{"formula": "0.25 ML O(hcp)/Ru(0001)-(2×2)", "case": "surface Ru atom (bonded to O and 9 Ru, and to Zn of the adsorbate; 1.1 Å below the adsorbate-free surface's top heavy atom; one of 3 alike) beside reacted ZnMe2 (split into CH3Zn (on Ru) and CH3 (on Ru)), adsorbed at an areal density of 0.99/nm²", "xc": "RPBE ΔSCF on r²SCAN+rVV10 geometries", "remark": "its lab check passed, but had no case like this; other products may be lower", "Ru 3d5/2 BE (vs. EF, one-point calibration to experiment) [eV]": 279.99, "Ru 3d5/2 binding energy shift relative to the substrate peak [eV]": 0.00}